Computed values

trigonal Sr$_{5}$PbS$_{6}$ (#162); GAM (remark: without LO-TO splitting); ω$_{max}$(Γ) 242 cm⁻¹
rhombohedral Sc$_{4}$Ir$_{2}$Tl (#166); PET-OMAD-S (machine-learned potential) (remark: without LO-TO splitting); ω$_{max}$(Γ) 274 cm⁻¹
monoclinic C$_{7}$H$_{9}$N (#15), external pressure of 6 GPa; r2SCAN+D3(BJ) (remark: doubtful: the cell isn't fully relaxed; without LO-TO splitting); ω$_{max}$(Γ) 3217 cm⁻¹
BaIrCu2 (R-3m); PBEsol (remark: without LO-TO splitting); ω$_{max}$(Γ) 230 cm⁻¹